Calculated properties

crystal	symmetry	case	method	remark	result
interstitial Si near the interface of SiO2 on Si(001) (model 3)	-	0.2 Å into the amorphous SiO2 from interface 1, bonded to 2 O + 2 Si at charge +2, bonded to 1 O + 2 Si at charge 0	HSE06	one site in one model; the defect moves or rebonds away from this site; its depth differs with its charge; this method missed its lab check	U_eff (q = +1) 0.66 eV
a-GaZnO (Ga:Zn = 1:1)	-	O atom (bonded to 1 Ga and 2 Zn at 1.81 to 1.91 Å), defect-free, quenched sample 8	LAK on r2SCAN geometries	such values missed their lab check; a learned potential made the glass	¹⁷O C_Q 4.60 MHz
boundary diffusion of H along the Σ5 (001) TGB in face-centered cubic Rh	-	-	PBEsol	the same calculation in r2SCAN missed its lab check	substitutional H energy relative to the most stable H site there 1.14 eV; energy penalty for interstitial occupancy by H relative to its most stable state there 0.00 eV
CoSi2	Fm-3m	Cr hopping between interstitial positions	RPBE on r2SCAN geometries	-	magnetic moment of Cr at the transition state 1.95 Bohr magnetons
Al substituting for Ta at the (10-11) twin boundary in WC-type TaN	-	one solute atom per 0.90 nm²	r2SCAN	not checked against measurements	Rice-Wang ΔW_sep per solute, most favorable free-surface site on either side of the fracture (< 0 embrittling) -1.38 eV; Δ(2γ_int), solute at its most stable site on either fracture surface -0.24 J/m^2; E(solute at its most stable site on either fracture surface) − E(solute substituted in bulk TaN) -2.41 eV
outward diffusion of C at the Al-terminated Al3Ta(110) surface	-	1.4 C atoms/nm², from its most stable site 2.15 to 5 Å deep to that up to 2.15 Å deep	r2SCAN+rVV10 + harmonic transition-state theory on rescaled rev-vdW-DF2 geometries and vibrations	not checked against measurements; a whole plane shifted sideways, so it may depend on the slab's size; a lower route may have been missed	log10 of the rate coefficient in 1/s at 200 °C -11.3; log10 of the rate coefficient in 1/s at 300 °C -7.0; log10 of the rate coefficient in 1/s at 400 °C -4.0
amorphous Ga2O3	-	O atom (neighbours Ga at 1.84 Å (which has 3 O), Ga at 1.88 Å (5 O), Ga at 1.98 Å (3 O); 2.39 Å from the defect) at an O vacancy with one H 3.4 Å away (charge 0; as H on metal; the missing O was bonded to 3 Ga; the metals nearest to the vacant site are Ga at 2.2 Å, Ga at 2.4 Å, Ga at 2.6 Å, Ga at 3.1 Å and Ga at 3.3 Å)	r2SCAN	a learned potential made the glass; this form is never the stable one in HSE06	local s spin magnetization inside the PAW sphere 0.009 electrons; l = 1 projected spin population in the atom's PAW augmentation sphere 0.050 electrons
ordered Hf0.5Zr0.5O2	Pc	interstitial H atom paired with an O monovacancy, on the O site with 1 Hf + 2 Zr neighbours at a mean 2.11 Å, net spin 1 μB at charge -2 and 0 μB at charge -3	HSE06 + one-dimensional multiphonon theory	such values missed their lab check badly, and real capture can be far faster	σ_n (direct multiphonon, 300 K, q = -2) 1.8e-20 cm²; σ_n (direct multiphonon, 150 K, q = -2) 1e-22 cm²; σ_n (direct multiphonon, 450 K, q = -2) 1.8e-19 cm²; C_n (300 K, direct multiphonon capture, defect charge q = -2 before capture) 1.6e-13 cm³/s; E_σ for electron capture near 300 K, initial charge state q = -2 0.17 eV
adlayer of Cp on Al-terminated D023-ZrAl3(110)	-	2.45 nm² cell	rev-vdW-DF2	-	eΦ at an adsorbate coverage of 3.7 per nm² 4.00 eV; q_Bader per adsorbate (average, 3.7 nm⁻²) -0.76 e; eΦ at an adsorbate coverage of 4.1 per nm² 4.07 eV; q_Bader per adsorbate (average, 4.1 nm⁻²) -0.75 e; eΦ at an adsorbate coverage of 4.5 per nm² 4.15 eV; q_Bader per adsorbate (average, 4.5 nm⁻²) -0.74 e
α-cristobalite SiO2(101) with OSiMe3 and OH coverages of 2.4 and 2.4 nm⁻²	-	N atom (in a molecule with no bond to the surface; bonded to 2 C) of intact adsorbed 1,2,4-triazole, coverage 0.61 per nm²	HSE06 ΔSCF on r2SCAN+rVV10 geometries	its lab check passed, but had no case like this; one of several forms of this termination	N 1s core-level binding energy (CLBE, from the surface's pre-adsorption vacuum level, aligned to one measured peak) 404.08 eV
saturated AlN(10-10) with one Al–NH2 bond per topmost Al and one N–H bond per topmost N	-	band of the bend of NH bonded to three Al (the 3rd highest in wavenumber of 4 such; 2 modes per cell) at the reacting site before the step N-H* + N-Hf(NH2)3* → (N)2Hf(NH2)2* + NH3 (earlier: HfCl4 binds at N-H and loses Cl as HCl, then NH3 replaces the grafted group's Cl with NH2, releasing HCl (three times)), 0.9 nm² cell	r2SCAN+rVV10	-	harmonic vibrational frequency (intensity-weighted average) 930 1/cm; harmonic frequency ω of the deuterated analog (D for H) 745 1/cm
cubic Sc2O3	-	substitutional Rh impurity at the Sc site, on the 8a site with 6 O neighbours at a mean 2.12 Å, in the growth that favours it most, with chemical potentials relative to the elements of 0 eV for Rh and -7.41 eV for Sc	r2SCAN with HSE06 band edges	an unsure finite-size correction; not checked against measurements	E_f(q = -4, E_F = E_VBM) 19.04 eV
the product complex of the gas-phase ligand exchange TiCpCl3 + Zn(C2H5)2 → Ti(C2H5)CpCl2 + Zn(C2H5)Cl	-	singlet	PBE0-D3(BJ)//ωB97X-D3(BJ)	not checked against measurements	enthalpy change from the free reactants at 298 K -52.7 kJ/mol
a-InGaO (In:Ga = 2:1)	-	O atom (bonded to 3 In and 1 Ga at 1.88 to 2.42 Å), defect-free, quenched sample 6	r2SCAN with semicore states	such values missed their lab check; a learned potential made the glass	¹⁷O C_Q 2.36 MHz
gaseous Al(OiPr)3	-	name: triisopropoxoaluminium	G0W0@ωB97X-D3(BJ)//ωB97X-D3(BJ)	not checked against measurements	vertical ionization energy from occupied level 14 (counted from the HOMO, degenerate levels as one) 19.3 eV; vertical ionization energy from occupied level 15 (counted from the HOMO, degenerate levels as one) 19.7 eV; vertical ionization energy from occupied level 16 (counted from the HOMO, degenerate levels as one) 22.4 eV; vertical ionization energy from occupied level 17 (counted from the HOMO, degenerate levels as one) 24.4 eV; vertical ionization energy from occupied level 18 (counted from the HOMO, degenerate levels as one) 30.2 eV
hydroxylated monoclinic HfO2(001), with 7.6 bridging OH per nm²	-	reaction O-H* + O-AlMe(OiPr)* → (O)2Al(OiPr)* + CH4 (later ligand exchange; following O-H* + AlMe2(OiPr) → O-AlMe(OiPr)* + CH4; the grafted Al is bonded to two O and one OH of the surface), 1.06 nm² cell	r2SCAN+rVV10	-	ZPVE correction to the barrier -0.11 eV; zero-point correction to the reaction energy to the separated products -0.03 eV
Si3N4 on the polar faces of Al0.25Ga0.75N	-	N atom (bonded to 2 Al at 1.90 to 1.96 Å and 2 Ga at 1.92 to 1.95 Å; 2.3 Å from the defect's centre; 5.9 Å into the Al0.25Ga0.75N from the interface at the N face (000-1) of Al0.25Ga0.75N) at interstitial H (charge -1; 4.6 Å into the Al0.25Ga0.75N from the interface at the N face (000-1) of Al0.25Ga0.75N) in a stack	HSE06	one small model of the interface	N IAO charge (ground state) -0.95 e
otherwise H-covered Si(001)-2×1	-	band of the rock of SiH3 bonded to Ge (2 modes per cell) at the reacting site after the step SiH3Cl(g) → SiH3* + Cl* (at the two atoms of one dimer (bare Ge and bare Ge)), 2.4 nm² cell	r2SCAN+rVV10	not checked against measurements; the product may have lower forms	IR intensity per cell with the field normal to the surface 1.0 km/mol
GaN	-	interstitial Rh atom, charge +1, spin 1, about C3v symmetry, nucleus: N with 4 Ga at 1.94 to 2.05 Å and 1 Rh at 2.42 Å, 2.42 Å from the atom with the most spin, mean of 3 alike	DD-PBE0 on HSE06 geometries	-	isotropic hyperfine parameter A_iso of ¹⁴N 18.9 MHz; ¹⁴N dipolar HFCC A_dip (A∥ = A_iso + 2A_dip) 2.41 MHz; ¹⁴N nuclear quadrupole coupling constant -0.58 MHz; net unpaired spin inside the atomic Voronoi polyhedron 0.093 electrons
amorphous 3:2:1 indium-gallium-zinc oxide	-	Zn atom (bonded to 5 O at 1.92 to 2.46 Å), defect-free, quenched sample 4	LAK on r2SCAN geometries	such values missed their lab check; a learned potential made the glass	⁶⁷Zn NMR quadrupolar coupling parameter C_Q -27.7 MHz
Ag/Au(111) (single adatom, 1.5% biaxial compression)	-	-	r2SCAN+rVV10	this method missed its lab check on metal adatoms	atomic adsorption energy with respect to the isolated atom (negative means binding) -2.457 eV
surface-hydroxylated (0001) α-Al2O3 (areal density of bridging OH = 15.3 nm⁻²)	-	C atom (bonded to 3 H and C; one of 3 alike) of intact adsorbed Ta(NtBu)(NMe2)3, coverage 0.73 per nm²	PBEsol ΔSCF on r2SCAN+rVV10 geometries	its lab check passed, but had no case like this	C 1s core-level binding energy (CLBE, from the surface's pre-adsorption vacuum level, aligned to one measured peak) 288.85 eV
4H-SiC	-	substitutional La impurity at the Si site, 4H polytype, quasi-cubic (k) Si site, neutral, 1 unpaired electron	HSE06	from a small supercell, whose images affect the defect strongly; the force constants are rough	minimum principal value of the onsite force-constant tensor Φ_ii of the lanthanum atom 15.9 eV/Å²; on-site force constant of La along the intermediate principal axis 16.8 eV/Å²; on-site IFC of La (stiffest axis) 20.3 eV/Å²
bare ruthenium (0001) substrate	-	band of the umbrella of CH3 bonded to N (mixed with the antisymmetric deformation of CH3 bonded to N; 2 modes per cell) at the reacting site before the step NMe2* → NMe* + CH3* (earlier: NMe2 is adsorbed alone), 1.0 nm² cell	rev-vdW-DF2	not checked against measurements	IR intensity per cell with the field normal to the surface 3.1 km/mol
bare Ge(100), with buckled dimers (p(2×2))	-	C atom (bonded to 3 C) of intact adsorbed Ru(EtCp)2, coverage 0.78 per nm²	r2SCAN on r2SCAN+rVV10 geometries	partly dissociated, with a bond stretched by over 18%	ground-state q_Bader(C) -0.03 e
interstitial hydrogen in amorphous tin zinc oxide (Sn:Zn = 1:2)	-	154-atom sample no. 5, Fermi level at the conduction band minimum, against ½H2	HSE06	a learned potential made the glass; the activation energy is too high, to judge by measurements on In-Ga-Zn oxides	formation energy of the most stable site plus percolation barrier for migration, charge +1 0.17 eV
β-Si3N4(0001) with 6.0 NH2 and 6.0 NH per nm²	-	reaction N-SiH2(NMe2)* + NH3 → N-SiH2(NH2)* + HNMe2 (co-reactant's ligand exchange; following N-H* + SiH2(NMe2)2 → N-SiH2(NMe2)* + HNMe2; the grafted Si is bonded to one NH of the surface), 1.50 nm² cell	r2SCAN+rVV10	-	highest occupied level of the slab relative to the vacuum level before the reaction -4.37 eV; lowest unoccupied orbital energy of the unreacted slab on the vacuum scale -0.58 eV; change in outward dipole moment per cell from the initial surface to the transition state 0.16 e Å
clean monoclinic WO3(001) surface	-	ligand transfer O* + Hacac → O-H* + acac*, which hands acac to a top W atom (originally bonded to 5 O), 1.08 nm² cell	r2SCAN+rVV10	not checked against measurements; its electronic state is in doubt; other bonds change too	reaction energy relative to the separated reactants 2.41 eV
the reaction SiH3Cl* → SiH3* + Cl* on Si-terminated tetragonal WSi2(112) precovered with 9.6 CO per nm²	-	1.24 nm² cell	harmonic transition-state theory on RPBE//rev-vdW-DF2	the layer has a lower arrangement that the search missed; the surface itself rearranges; counts from the reactant's rearranged layer; the top may be too high, as its layer is in a higher form than the reactant's; the search may have missed a lower arrangement of the layer; may include a further rebuilding of the surface; the layer is metastable	log₁₀ of the reaction probability per gas-surface collision at 300 °C, without blocking by the layer -26.9
TiN	Fm-3m	Ca migration by the vacancy mechanism, on Ti's site, paired with a vacancy of Ti, rich limits set by the pure elements or spontaneous vacancies, ignoring other compounds	optB86b-vdW on r2SCAN geometries	the same calculation in r2SCAN missed its lab check; diffusion in real samples may be far faster	Ti-rich activation energy for diffusion via equilibrium vacancies 6.23 eV; N-rich activation energy for diffusion via equilibrium vacancies 3.71 eV
transfer of one hydrogen atom from BH3* to the surface, leaving BH2*, on Mo(110) initially covered with 2.3 Cp rings/nm²	-	1.75 nm² cell	harmonic transition-state theory on r2SCAN+rVV10//rev-vdW-DF2	the same calculation in rev-vdW-DF2 missed its lab check on clean surfaces' barriers; the barrier may be too high, as the path starts above the reactants' lowest state; any barrier to entering the layer is left out	log₁₀ of the reaction probability per gas-surface collision at 300 °C, without blocking by the layer 0.0
non-crystalline InGaZnO4 formed by cooling at 3 kelvin per picosecond	-	O atom (of those within 4 Å) whose 1s level changes most at interstitial H (charge -1)	HSE06 ΔSCF on r2SCAN geometries	not checked against measurements; a learned potential made the glass; most sites include a lasting rearrangement of the glass; most sites probably have a lower form	1σ scatter in ΔE_B(O 1s) over 31 sites 0.41 eV